Calculated properties

When dicobalt hexacarbonyl tert-butylacetylene adsorbed on a full inhibitor layer of aniline (bound by aniline → C6H6N* + ½ H2; 4.5 per nm²), less one molecule per cell, on TiN(100) (clean surface) (1.78 nm² supercell) is calculated with rev-vdW-DF2//r2SCAN+rVV10 (remark: not checked against measurements), the molecular adsorption energy (negative if bound) is -0.72 eV. When HfCl4 adsorbed on a full inhibitor layer of methanethiol (bound by MeSH + OH* → CH3S* + H2O; 3.3 per nm²) on non-crystalline HfO<sub>2</sub> with 6.7 surface OH groups per square nanometer (1.19 nm² supercell) is calculated with HSE06-D3(BJ)//r2SCAN+rVV10 (remark: not checked against measurements; includes a rearrangement of the surface; one patch of a glass that a learned potential made), the molecular adsorption energy (negative if bound) is -1.78 eV.